Computed values

Crystal, Space group, Theory, Average surface energy of the equilibrium crystal shape [J m⁻²], Surface area fraction of the dominant form on the equilibrium crystal shape [%], Equilibrium morphology flatness, Wulff shape elongation, Sphericity (Wulff construction), E_f of a 5 nm nanoparticle [eV per atom]
CaNd4S5F4, "P4/nmm, No. 129", r2SCAN, 0.66, 46, 1.88, 1, 0.83, -3.105